DFT results

FrCs2I3F6 in C2/m by r2SCAN (remark: doubtful) -> orientationally averaged effective hole mass (harmonic average) 1.969 m0
rhombohedral HfBaF₆ in No. 166 by HLE16 (remark: doubtful) -> orientationally averaged effective hole mass (harmonic average) 4.217 m0
rhombohedral Zn₃Be₂S₃Te₂ in No. 160 by r2SCAN -> orientationally averaged effective hole mass (harmonic average) 0.347 m0
trigonal YRbTe₂ in No. 164 by r2SCAN -> orientationally averaged effective hole mass (harmonic average) 0.374 m0
orthorhombic Ag₂SiSe₃ in No. 36 by r2SCAN+D4 -> orientationally averaged effective hole mass (harmonic average) 0.922 m0
monoclinic Pb₃SnCa₂Te₆ in No. 5 by vdW-DF3-opt1 -> orientationally averaged effective hole mass (harmonic average) 0.151 m0
Al2B6N5P3 in P3m1 by TASK -> orientationally averaged effective hole mass (harmonic average) 0.325 m0
rhombohedral LiKCsSb in No. 160 by SCAN+rVV10 (remark: doubtful) -> orientationally averaged effective hole mass (harmonic average) 0.840 m0
In2ZnHfN4 in Pm by r2SCAN -> orientationally averaged effective hole mass (harmonic average) 0.429 m0
trigonal Hf₂Se₃S in No. 164 by MS0 -> orientationally averaged effective hole mass (harmonic average) 0.606 m0
triclinic Bi₄MgO₈ in No. 2 by PBEsol+D3(BJ) -> orientationally averaged effective hole mass (harmonic average) 1.215 m0
monoclinic Mg₂Si₂PSb₃ in No. 5 by mBEEF -> orientationally averaged effective hole mass (harmonic average) 0.263 m0
orthorhombic HgLi₂SiS₂Se₂ in No. 42 by HISS+SOC (remark: doubtful) -> orientationally averaged effective hole mass (harmonic average) 0.887 m0
trigonal Al₄In₂P₅As in No. 156 by r2SCAN -> orientationally averaged effective hole mass (harmonic average) 0.333 m0
trigonal HgCd₃STe₃ in No. 156 by TASK -> orientationally averaged effective hole mass (harmonic average) 0.245 m0
monoclinic Bi₃YO₂S₄ in No. 8 by r2SCAN+D3(BJ) -> orientationally averaged effective hole mass (harmonic average) 0.816 m0
tetragonal ZnBeGe₂N₄ in No. 82 by r2SCAN -> orientationally averaged effective hole mass (harmonic average) 0.525 m0
Ba6MoWO12 in R-3 by r2SCAN (remark: doubtful) -> orientationally averaged effective hole mass (harmonic average) 4.031 m0
tetragonal BaLi₂SbP in No. 107 by MS-PBEl -> orientationally averaged effective hole mass (harmonic average) 0.378 m0
tetragonal Sr₂HFCl₂ in No. 115 by TPSS (remark: doubtful) -> orientationally averaged effective hole mass (harmonic average) 1.829 m0
Lu2Si2O7 in P21/c by PBEsol (remark: doubtful) -> orientationally averaged effective hole mass (harmonic average) 1.811 m0
tetragonal AuKS₂ in No. 127 by PBEsol -> orientationally averaged effective hole mass (harmonic average) 2.149 m0, modulus of rigidity (Hill average) 12.98 GPa, E_Hill 33.60 GPa, stiffness matrix element C11 37.20 GPa, stiffness matrix element C12 14.64 GPa, stiffness matrix element C13 12.81 GPa
LiCuAl2SeTe3 in P1 by TASK -> orientationally averaged effective hole mass (harmonic average) 0.700 m0
rhombohedral HgNa₂Cs₂P₂ in No. 166 by PBEsol -> orientationally averaged effective hole mass (harmonic average) 1.784 m0, modulus of rigidity (Hill average) 4.75 GPa, E_Hill 12.99 GPa, stiffness matrix element C11 26.67 GPa, stiffness matrix element C12 9.89 GPa
tetragonal Zn₅SSe₄ in No. 119 by SOGGA -> orientationally averaged effective hole mass (harmonic average) 0.266 m0
tetragonal Mg₂Hg₂Se₃Te in No. 115 by MS1 -> orientationally averaged effective hole mass (harmonic average) 0.198 m0
Fr2CaZnI6 in P-3m1 by PBEsol -> orientationally averaged effective hole mass (harmonic average) 0.915 m0, modulus of rigidity (Hill average) 3.06 GPa, E_Hill 8.44 GPa, stiffness matrix element C11 22.85 GPa, stiffness matrix element C12 8.85 GPa
orthorhombic SnSiO₄ in No. 30 by rMS-RPBEl (remark: doubtful) -> orientationally averaged effective hole mass (harmonic average) 1.991 m0
trigonal Ag₂SrSe₂ in No. 164 by PBEsol -> orientationally averaged effective hole mass (harmonic average) 0.163 m0, modulus of rigidity (Hill average) 17.15 GPa, E_Hill 46.77 GPa, stiffness matrix element C11 91.98 GPa, stiffness matrix element C12 42.92 GPa
rhombohedral MgCaSrN₆C₆O₆ in No. 146 by vdW-DF2 -> orientationally averaged effective hole mass (harmonic average) 2.812 m0, frequency of the highest optical mode at Γ in the computed cell 1476 cm⁻¹, alloy formation enthalpy from the R3̄ parent compounds Ca₂MgN₆C₆O₆ and Sr₂MgN₆C₆O₆ 2.223 meV atom⁻¹
hexagonal ZnCaOTe in No. 186 by r2SCAN -> orientationally averaged effective hole mass (harmonic average) 0.330 m0
tetragonal HfSr₂S₄ in No. 139 by r2SCAN -> orientationally averaged effective hole mass (harmonic average) 0.801 m0